Q: What does r²SCAN give for LiMgScWN$_4$ [Pc]?
A: The maximum electromechanical coupling coefficient k_t² is 31.0 %, the highest longitudinal piezoelectric charge constant is 36.2 pC/N, the maximum longitudinal piezoelectric stress coefficient is 2.85 C/m², the max. clamped-film piezoelectric constant e31,f is 2.20 C/m², the piezoelectric voltage coefficient g$_{33}$ along the direction of its maximum is 142.1 mV m/N and the max. harvester FoM e$_{31}$,f²/ε is 26.5 GPa.